Calculated properties

Sn3Ge4Si [P-43m, #215], temperature: 300, mass of: Si, mass: 118.7
functional: Boltzmann equation in r2SCAN+rVV10, with Si's mass set to 118.7
directionally averaged κ_L at 300 K from the r2SCAN phonon BTE with one element's mass altered: 32.04 W/(m·K)
phonon thermal conductivity κ_ph in the highest-κ direction at 300 K, from the Boltzmann equation with r2SCAN and a modified mass for one element: 32.04 W/(m·K)
lattice thermal conductivity along the least conductive direction at 300 K (BTE, r2SCAN, one element's atomic mass modified): 32.04 W/(m·K)
κ_L,max/κ_L,min at 300 K (r²SCAN, BTE, mass of one element modified): 1.00
mean phonon thermal conductivity of the isotopically pure crystal at 300 K from the Boltzmann transport equation in r2SCAN, with the mass of one element altered: 34.55 W/(m·K)
mean fractional linewidth ⟨Γ/ω⟩ at T = 300 K from the phonon BTE (r2SCAN, one element assigned a different mass): 0.46 %

Nb3TaO6 [R-3, #148], temperature: 300, grain: 50, mass of: Nb, mass: 181.0
functional: Boltzmann equation in r2SCAN, with Nb's mass set to 181
directionally averaged κ_L at 300 K from the r2SCAN phonon BTE with one element's mass altered: 13.96 W/(m·K)
phonon thermal conductivity κ_ph in the highest-κ direction at 300 K, from the Boltzmann equation with r2SCAN and a modified mass for one element: 14.72 W/(m·K)
lattice thermal conductivity along the least conductive direction at 300 K (BTE, r2SCAN, one element's atomic mass modified): 13.58 W/(m·K)
κ_L,max/κ_L,min at 300 K (r²SCAN, BTE, mass of one element modified): 1.08
mean phonon thermal conductivity of the isotopically pure crystal at 300 K from the Boltzmann transport equation in r2SCAN, with the mass of one element altered: 13.97 W/(m·K)
mean fractional linewidth ⟨Γ/ω⟩ at T = 300 K from the phonon BTE (r2SCAN, one element assigned a different mass): 0.77 %

AlGaF6 [R-3, #148], temperature: 300, mass of: Ga, mass: 27.0
functional: Boltzmann equation in r2SCAN, with Ga's mass set to 27
directionally averaged κ_L at 300 K from the r2SCAN phonon BTE with one element's mass altered: 14.76 W/(m·K)
phonon thermal conductivity κ_ph in the highest-κ direction at 300 K, from the Boltzmann equation with r2SCAN and a modified mass for one element: 18.75 W/(m·K)
lattice thermal conductivity along the least conductive direction at 300 K (BTE, r2SCAN, one element's atomic mass modified): 12.76 W/(m·K)
κ_L,max/κ_L,min at 300 K (r²SCAN, BTE, mass of one element modified): 1.47
mean phonon thermal conductivity of the isotopically pure crystal at 300 K from the Boltzmann transport equation in r2SCAN, with the mass of one element altered: 14.77 W/(m·K)
mean fractional linewidth ⟨Γ/ω⟩ at T = 300 K from the phonon BTE (r2SCAN, one element assigned a different mass): 1.25 %

Al2CaSb2 [R-3m, #166], temperature: 300, mass of: Ca, mass: 173.0
functional: Boltzmann equation in r2SCAN+rVV10, with Ca's mass set to 173
directionally averaged κ_L at 300 K from the r2SCAN phonon BTE with one element's mass altered: 4.89 W/(m·K)
phonon thermal conductivity κ_ph in the highest-κ direction at 300 K, from the Boltzmann equation with r2SCAN and a modified mass for one element: 5.05 W/(m·K)
lattice thermal conductivity along the least conductive direction at 300 K (BTE, r2SCAN, one element's atomic mass modified): 4.56 W/(m·K)
κ_L,max/κ_L,min at 300 K (r²SCAN, BTE, mass of one element modified): 1.11
mean phonon thermal conductivity of the isotopically pure crystal at 300 K from the Boltzmann transport equation in r2SCAN, with the mass of one element altered: 4.97 W/(m·K)
mean fractional linewidth ⟨Γ/ω⟩ at T = 300 K from the phonon BTE (r2SCAN, one element assigned a different mass): 0.82 %

chalcopyrite BeGeN2, temperature: 300, mass of: Ge, mass: 28.1
functional: Boltzmann equation in r2SCAN, with Ge's mass set to 28.1
directionally averaged κ_L at 300 K from the r2SCAN phonon BTE with one element's mass altered: 132.52 W/(m·K)
phonon thermal conductivity κ_ph in the highest-κ direction at 300 K, from the Boltzmann equation with r2SCAN and a modified mass for one element: 145.53 W/(m·K)
lattice thermal conductivity along the least conductive direction at 300 K (BTE, r2SCAN, one element's atomic mass modified): 126.02 W/(m·K)
κ_L,max/κ_L,min at 300 K (r²SCAN, BTE, mass of one element modified): 1.15
mean phonon thermal conductivity of the isotopically pure crystal at 300 K from the Boltzmann transport equation in r2SCAN, with the mass of one element altered: 146.21 W/(m·K)
mean fractional linewidth ⟨Γ/ω⟩ at T = 300 K from the phonon BTE (r2SCAN, one element assigned a different mass): 0.17 %

Pt3CaO6 [Cmmm, #65], temperature: 300, mass of: Pt, mass: 75.0
functional: Boltzmann equation in r2SCAN, with Pt's mass set to 75
directionally averaged κ_L at 300 K from the r2SCAN phonon BTE with one element's mass altered: 44.12 W/(m·K)
phonon thermal conductivity κ_ph in the highest-κ direction at 300 K, from the Boltzmann equation with r2SCAN and a modified mass for one element: 52.25 W/(m·K)
lattice thermal conductivity along the least conductive direction at 300 K (BTE, r2SCAN, one element's atomic mass modified): 38.02 W/(m·K)
κ_L,max/κ_L,min at 300 K (r²SCAN, BTE, mass of one element modified): 1.37
mean phonon thermal conductivity of the isotopically pure crystal at 300 K from the Boltzmann transport equation in r2SCAN, with the mass of one element altered: 44.63 W/(m·K)
mean fractional linewidth ⟨Γ/ω⟩ at T = 300 K from the phonon BTE (r2SCAN, one element assigned a different mass): 0.55 %

FeLuLiH6 [F-43m, #216], temperature: 300, mass of: Lu, mass: 88.9
functional: Boltzmann equation in r2SCAN, with Lu's mass set to 88.9
directionally averaged κ_L at 300 K from the r2SCAN phonon BTE with one element's mass altered: 7.45 W/(m·K)
phonon thermal conductivity κ_ph in the highest-κ direction at 300 K, from the Boltzmann equation with r2SCAN and a modified mass for one element: 7.45 W/(m·K)
lattice thermal conductivity along the least conductive direction at 300 K (BTE, r2SCAN, one element's atomic mass modified): 7.45 W/(m·K)
κ_L,max/κ_L,min at 300 K (r²SCAN, BTE, mass of one element modified): 1.00
mean phonon thermal conductivity of the isotopically pure crystal at 300 K from the Boltzmann transport equation in r2SCAN, with the mass of one element altered: 7.48 W/(m·K)
mean fractional linewidth ⟨Γ/ω⟩ at T = 300 K from the phonon BTE (r2SCAN, one element assigned a different mass): 3.10 %

MgZnO2 [P3m1], temperature: 300, mass of: Mg, mass: 65.4
functional: Boltzmann equation in r2SCAN, with Mg's mass set to 65.4
directionally averaged κ_L at 300 K from the r2SCAN phonon BTE with one element's mass altered: 48.56 W/(m·K)
phonon thermal conductivity κ_ph in the highest-κ direction at 300 K, from the Boltzmann equation with r2SCAN and a modified mass for one element: 49.88 W/(m·K)
lattice thermal conductivity along the least conductive direction at 300 K (BTE, r2SCAN, one element's atomic mass modified): 45.92 W/(m·K)
κ_L,max/κ_L,min at 300 K (r²SCAN, BTE, mass of one element modified): 1.09
mean phonon thermal conductivity of the isotopically pure crystal at 300 K from the Boltzmann transport equation in r2SCAN, with the mass of one element altered: 54.99 W/(m·K)
mean fractional linewidth ⟨Γ/ω⟩ at T = 300 K from the phonon BTE (r2SCAN, one element assigned a different mass): 0.74 %

ZnCuTmS3 [R3m, #160], temperature: 300, mass of: Cu, mass: 23.0
functional: Boltzmann equation in r2SCAN+rVV10, with Cu's mass set to 23
directionally averaged κ_L at 300 K from the r2SCAN phonon BTE with one element's mass altered: 9.08 W/(m·K)
phonon thermal conductivity κ_ph in the highest-κ direction at 300 K, from the Boltzmann equation with r2SCAN and a modified mass for one element: 9.92 W/(m·K)
lattice thermal conductivity along the least conductive direction at 300 K (BTE, r2SCAN, one element's atomic mass modified): 7.41 W/(m·K)
κ_L,max/κ_L,min at 300 K (r²SCAN, BTE, mass of one element modified): 1.34
mean phonon thermal conductivity of the isotopically pure crystal at 300 K from the Boltzmann transport equation in r2SCAN, with the mass of one element altered: 9.23 W/(m·K)
mean fractional linewidth ⟨Γ/ω⟩ at T = 300 K from the phonon BTE (r2SCAN, one element assigned a different mass): 3.01 %

Al2SiO5 [Pnnm, #58], temperature: 300, grain: 20, mass of: Al, mass: 9.0
functional: Boltzmann equation in r2SCAN, with Al's mass set to 9
directionally averaged κ_L at 300 K from the r2SCAN phonon BTE with one element's mass altered: 13.43 W/(m·K)
phonon thermal conductivity κ_ph in the highest-κ direction at 300 K, from the Boltzmann equation with r2SCAN and a modified mass for one element: 16.31 W/(m·K)
lattice thermal conductivity along the least conductive direction at 300 K (BTE, r2SCAN, one element's atomic mass modified): 8.42 W/(m·K)
κ_L,max/κ_L,min at 300 K (r²SCAN, BTE, mass of one element modified): 1.94
mean phonon thermal conductivity of the isotopically pure crystal at 300 K from the Boltzmann transport equation in r2SCAN, with the mass of one element altered: 13.53 W/(m·K)
mean fractional linewidth ⟨Γ/ω⟩ at T = 300 K from the phonon BTE (r2SCAN, one element assigned a different mass): 1.39 %

sulvanite-type Cu3VTe4 [P-43m], temperature: 300, mass of: V, mass: 180.9
functional: Boltzmann equation in r2SCAN, with V's mass set to 180.9
directionally averaged κ_L at 300 K from the r2SCAN phonon BTE with one element's mass altered: 5.81 W/(m·K)
phonon thermal conductivity κ_ph in the highest-κ direction at 300 K, from the Boltzmann equation with r2SCAN and a modified mass for one element: 5.81 W/(m·K)
lattice thermal conductivity along the least conductive direction at 300 K (BTE, r2SCAN, one element's atomic mass modified): 5.81 W/(m·K)
κ_L,max/κ_L,min at 300 K (r²SCAN, BTE, mass of one element modified): 1.00
mean phonon thermal conductivity of the isotopically pure crystal at 300 K from the Boltzmann transport equation in r2SCAN, with the mass of one element altered: 5.88 W/(m·K)
mean fractional linewidth ⟨Γ/ω⟩ at T = 300 K from the phonon BTE (r2SCAN, one element assigned a different mass): 1.11 %

AcCdPO [P4/nmm], temperature: 300, mass of: Ac, mass: 138.9
functional: Boltzmann equation in r2SCAN, with Ac's mass set to 138.9
directionally averaged κ_L at 300 K from the r2SCAN phonon BTE with one element's mass altered: 6.74 W/(m·K)
phonon thermal conductivity κ_ph in the highest-κ direction at 300 K, from the Boltzmann equation with r2SCAN and a modified mass for one element: 8.43 W/(m·K)
lattice thermal conductivity along the least conductive direction at 300 K (BTE, r2SCAN, one element's atomic mass modified): 3.36 W/(m·K)
κ_L,max/κ_L,min at 300 K (r²SCAN, BTE, mass of one element modified): 2.51
mean phonon thermal conductivity of the isotopically pure crystal at 300 K from the Boltzmann transport equation in r2SCAN, with the mass of one element altered: 6.83 W/(m·K)
mean fractional linewidth ⟨Γ/ω⟩ at T = 300 K from the phonon BTE (r2SCAN, one element assigned a different mass): 1.76 %

K8SnBi4 [Fd-3m], temperature: 300, mass of: K, mass: 132.9
functional: Boltzmann equation in r2SCAN+rVV10, with K's mass set to 132.9
directionally averaged κ_L at 300 K from the r2SCAN phonon BTE with one element's mass altered: 0.47 W/(m·K)
phonon thermal conductivity κ_ph in the highest-κ direction at 300 K, from the Boltzmann equation with r2SCAN and a modified mass for one element: 0.47 W/(m·K)
lattice thermal conductivity along the least conductive direction at 300 K (BTE, r2SCAN, one element's atomic mass modified): 0.47 W/(m·K)
κ_L,max/κ_L,min at 300 K (r²SCAN, BTE, mass of one element modified): 1.00
mean phonon thermal conductivity of the isotopically pure crystal at 300 K from the Boltzmann transport equation in r2SCAN, with the mass of one element altered: 0.47 W/(m·K)
mean fractional linewidth ⟨Γ/ω⟩ at T = 300 K from the phonon BTE (r2SCAN, one element assigned a different mass): 2.69 %

BeSnP2 [P-4m2], temperature: 300, grain: 20, mass of: Be, mass: 65.4
functional: Boltzmann equation in r2SCAN, with Be's mass set to 65.4
directionally averaged κ_L at 300 K from the r2SCAN phonon BTE with one element's mass altered: 40.25 W/(m·K)
phonon thermal conductivity κ_ph in the highest-κ direction at 300 K, from the Boltzmann equation with r2SCAN and a modified mass for one element: 43.26 W/(m·K)
lattice thermal conductivity along the least conductive direction at 300 K (BTE, r2SCAN, one element's atomic mass modified): 34.23 W/(m·K)
κ_L,max/κ_L,min at 300 K (r²SCAN, BTE, mass of one element modified): 1.26
mean phonon thermal conductivity of the isotopically pure crystal at 300 K from the Boltzmann transport equation in r2SCAN, with the mass of one element altered: 45.40 W/(m·K)
mean fractional linewidth ⟨Γ/ω⟩ at T = 300 K from the phonon BTE (r2SCAN, one element assigned a different mass): 0.71 %

Ga2ZnSiN4 [I-42m, #121], temperature: 300, grain: 20, mass of: Si, mass: 72.6
functional: Boltzmann equation in r2SCAN, with Si's mass set to 72.6
directionally averaged κ_L at 300 K from the r2SCAN phonon BTE with one element's mass altered: 82.15 W/(m·K)
phonon thermal conductivity κ_ph in the highest-κ direction at 300 K, from the Boltzmann equation with r2SCAN and a modified mass for one element: 87.46 W/(m·K)
lattice thermal conductivity along the least conductive direction at 300 K (BTE, r2SCAN, one element's atomic mass modified): 79.50 W/(m·K)
κ_L,max/κ_L,min at 300 K (r²SCAN, BTE, mass of one element modified): 1.10
mean phonon thermal conductivity of the isotopically pure crystal at 300 K from the Boltzmann transport equation in r2SCAN, with the mass of one element altered: 88.29 W/(m·K)
mean fractional linewidth ⟨Γ/ω⟩ at T = 300 K from the phonon BTE (r2SCAN, one element assigned a different mass): 0.52 %

Ru2TiGe [Fm-3m], temperature: 300, mass of: Ge, mass: 28.0
functional: Boltzmann equation in r2SCAN+rVV10, with Ge's mass set to 28
remark: without scattering by electrons
directionally averaged κ_L at 300 K from the r2SCAN phonon BTE with one element's mass altered: 27.30 W/(m·K)
phonon thermal conductivity κ_ph in the highest-κ direction at 300 K, from the Boltzmann equation with r2SCAN and a modified mass for one element: 27.30 W/(m·K)
lattice thermal conductivity along the least conductive direction at 300 K (BTE, r2SCAN, one element's atomic mass modified): 27.30 W/(m·K)
κ_L,max/κ_L,min at 300 K (r²SCAN, BTE, mass of one element modified): 1.00
mean phonon thermal conductivity of the isotopically pure crystal at 300 K from the Boltzmann transport equation in r2SCAN, with the mass of one element altered: 32.44 W/(m·K)
lattice thermal conductivity along the a axis at 300 K from the Boltzmann transport equation in r2SCAN with the atomic mass of one element changed: 27.30 W/(m·K)

Ge3SiO8 [Cmmm, #65], temperature: 300, mass of: Si, mass: 47.9
functional: Boltzmann equation in r2SCAN, with Si's mass set to 47.9
directionally averaged κ_L at 300 K from the r2SCAN phonon BTE with one element's mass altered: 41.82 W/(m·K)
phonon thermal conductivity κ_ph in the highest-κ direction at 300 K, from the Boltzmann equation with r2SCAN and a modified mass for one element: 52.22 W/(m·K)
lattice thermal conductivity along the least conductive direction at 300 K (BTE, r2SCAN, one element's atomic mass modified): 34.60 W/(m·K)
κ_L,max/κ_L,min at 300 K (r²SCAN, BTE, mass of one element modified): 1.51
mean phonon thermal conductivity of the isotopically pure crystal at 300 K from the Boltzmann transport equation in r2SCAN, with the mass of one element altered: 43.75 W/(m·K)
mean fractional linewidth ⟨Γ/ω⟩ at T = 300 K from the phonon BTE (r2SCAN, one element assigned a different mass): 0.80 %

VCs3Te4 [Pnma, #62], temperature: 300, mass of: Cs, mass: 39.1
functional: Boltzmann equation in r2SCAN+rVV10, with Cs's mass set to 39.1
directionally averaged κ_L at 300 K from the r2SCAN phonon BTE with one element's mass altered: 0.18 W/(m·K)
phonon thermal conductivity κ_ph in the highest-κ direction at 300 K, from the Boltzmann equation with r2SCAN and a modified mass for one element: 0.19 W/(m·K)
lattice thermal conductivity along the least conductive direction at 300 K (BTE, r2SCAN, one element's atomic mass modified): 0.17 W/(m·K)
κ_L,max/κ_L,min at 300 K (r²SCAN, BTE, mass of one element modified): 1.15
mean phonon thermal conductivity of the isotopically pure crystal at 300 K from the Boltzmann transport equation in r2SCAN, with the mass of one element altered: 0.18 W/(m·K)
mean fractional linewidth ⟨Γ/ω⟩ at T = 300 K from the phonon BTE (r2SCAN, one element assigned a different mass): 7.20 %

BeZnO2 [I-42d, #122], temperature: 300, grain: 20, mass of: Zn, mass: 24.3
functional: Boltzmann equation in r2SCAN, with Zn's mass set to 24.3
directionally averaged κ_L at 300 K from the r2SCAN phonon BTE with one element's mass altered: 41.87 W/(m·K)
phonon thermal conductivity κ_ph in the highest-κ direction at 300 K, from the Boltzmann equation with r2SCAN and a modified mass for one element: 43.42 W/(m·K)
lattice thermal conductivity along the least conductive direction at 300 K (BTE, r2SCAN, one element's atomic mass modified): 38.77 W/(m·K)
κ_L,max/κ_L,min at 300 K (r²SCAN, BTE, mass of one element modified): 1.12
mean phonon thermal conductivity of the isotopically pure crystal at 300 K from the Boltzmann transport equation in r2SCAN, with the mass of one element altered: 43.43 W/(m·K)
mean fractional linewidth ⟨Γ/ω⟩ at T = 300 K from the phonon BTE (r2SCAN, one element assigned a different mass): 0.56 %

Be2ZnMgS4 [I-4, #82], temperature: 300, grain: 20, mass of: Zn, mass: 24.3
functional: Boltzmann equation in r2SCAN, with Zn's mass set to 24.3
directionally averaged κ_L at 300 K from the r2SCAN phonon BTE with one element's mass altered: 28.56 W/(m·K)
phonon thermal conductivity κ_ph in the highest-κ direction at 300 K, from the Boltzmann equation with r2SCAN and a modified mass for one element: 29.58 W/(m·K)
lattice thermal conductivity along the least conductive direction at 300 K (BTE, r2SCAN, one element's atomic mass modified): 26.52 W/(m·K)
κ_L,max/κ_L,min at 300 K (r²SCAN, BTE, mass of one element modified): 1.12
mean phonon thermal conductivity of the isotopically pure crystal at 300 K from the Boltzmann transport equation in r2SCAN, with the mass of one element altered: 29.59 W/(m·K)
mean fractional linewidth ⟨Γ/ω⟩ at T = 300 K from the phonon BTE (r2SCAN, one element assigned a different mass): 0.57 %

AlReSi [I4mm, #107], temperature: 300, mass of: Re, mass: 300.0
functional: Boltzmann equation in r2SCAN, with Re's mass set to 300
directionally averaged κ_L at 300 K from the r2SCAN phonon BTE with one element's mass altered: 23.06 W/(m·K)
phonon thermal conductivity κ_ph in the highest-κ direction at 300 K, from the Boltzmann equation with r2SCAN and a modified mass for one element: 23.41 W/(m·K)
lattice thermal conductivity along the least conductive direction at 300 K (BTE, r2SCAN, one element's atomic mass modified): 22.37 W/(m·K)
κ_L,max/κ_L,min at 300 K (r²SCAN, BTE, mass of one element modified): 1.05
mean phonon thermal conductivity of the isotopically pure crystal at 300 K from the Boltzmann transport equation in r2SCAN, with the mass of one element altered: 23.32 W/(m·K)
mean fractional linewidth ⟨Γ/ω⟩ at T = 300 K from the phonon BTE (r2SCAN, one element assigned a different mass): 0.72 %

WAl2O6 [P-31m, #162], temperature: 300, grain: 20, mass of: W, mass: 27.0
functional: Boltzmann equation in r2SCAN, with W's mass set to 27
directionally averaged κ_L at 300 K from the r2SCAN phonon BTE with one element's mass altered: 31.26 W/(m·K)
phonon thermal conductivity κ_ph in the highest-κ direction at 300 K, from the Boltzmann equation with r2SCAN and a modified mass for one element: 34.53 W/(m·K)
lattice thermal conductivity along the least conductive direction at 300 K (BTE, r2SCAN, one element's atomic mass modified): 29.63 W/(m·K)
κ_L,max/κ_L,min at 300 K (r²SCAN, BTE, mass of one element modified): 1.17
mean phonon thermal conductivity of the isotopically pure crystal at 300 K from the Boltzmann transport equation in r2SCAN, with the mass of one element altered: 31.37 W/(m·K)
mean fractional linewidth ⟨Γ/ω⟩ at T = 300 K from the phonon BTE (r2SCAN, one element assigned a different mass): 0.66 %

Rh5Ga3O12 [R3, #146], temperature: 300, mass of: Ga, mass: 102.9
functional: Boltzmann equation in r2SCAN, with Ga's mass set to 102.9
directionally averaged κ_L at 300 K from the r2SCAN phonon BTE with one element's mass altered: 21.64 W/(m·K)
phonon thermal conductivity κ_ph in the highest-κ direction at 300 K, from the Boltzmann equation with r2SCAN and a modified mass for one element: 21.81 W/(m·K)
lattice thermal conductivity along the least conductive direction at 300 K (BTE, r2SCAN, one element's atomic mass modified): 21.56 W/(m·K)
κ_L,max/κ_L,min at 300 K (r²SCAN, BTE, mass of one element modified): 1.01
mean phonon thermal conductivity of the isotopically pure crystal at 300 K from the Boltzmann transport equation in r2SCAN, with the mass of one element altered: 21.82 W/(m·K)
mean fractional linewidth ⟨Γ/ω⟩ at T = 300 K from the phonon BTE (r2SCAN, one element assigned a different mass): 0.83 %

Zn2SnSiP4 [I-4], temperature: 300, mass of: P, mass: 74.9
functional: Boltzmann equation in r2SCAN+rVV10, with P's mass set to 74.9
directionally averaged κ_L at 300 K from the r2SCAN phonon BTE with one element's mass altered: 20.85 W/(m·K)
phonon thermal conductivity κ_ph in the highest-κ direction at 300 K, from the Boltzmann equation with r2SCAN and a modified mass for one element: 21.17 W/(m·K)
lattice thermal conductivity along the least conductive direction at 300 K (BTE, r2SCAN, one element's atomic mass modified): 20.20 W/(m·K)
κ_L,max/κ_L,min at 300 K (r²SCAN, BTE, mass of one element modified): 1.05
mean phonon thermal conductivity of the isotopically pure crystal at 300 K from the Boltzmann transport equation in r2SCAN, with the mass of one element altered: 21.70 W/(m·K)
mean fractional linewidth ⟨Γ/ω⟩ at T = 300 K from the phonon BTE (r2SCAN, one element assigned a different mass): 0.48 %

In2AsP [P-4m2, #115], temperature: 300, mass of: P, mass: 1.0
functional: Boltzmann equation in r2SCAN+rVV10, with P's mass set to 1
directionally averaged κ_L at 300 K from the r2SCAN phonon BTE with one element's mass altered: 36.78 W/(m·K)
phonon thermal conductivity κ_ph in the highest-κ direction at 300 K, from the Boltzmann equation with r2SCAN and a modified mass for one element: 37.67 W/(m·K)
lattice thermal conductivity along the least conductive direction at 300 K (BTE, r2SCAN, one element's atomic mass modified): 35.01 W/(m·K)
κ_L,max/κ_L,min at 300 K (r²SCAN, BTE, mass of one element modified): 1.08
mean phonon thermal conductivity of the isotopically pure crystal at 300 K from the Boltzmann transport equation in r2SCAN, with the mass of one element altered: 36.89 W/(m·K)
mean fractional linewidth ⟨Γ/ω⟩ at T = 300 K from the phonon BTE (r2SCAN, one element assigned a different mass): 1.00 %